Computed values

HSE06 predicts that BaSr2MgSb2O in #107 has a cell volume per atom of 30.2 Å³/atom. SevenNet-0 (machine-learned potential) predicts that Ti3Cu5Al2 in #123 (remark: without LO-TO splitting) has a maximum zone-center phonon frequency (no LO-TO splitting) of 234 1/cm.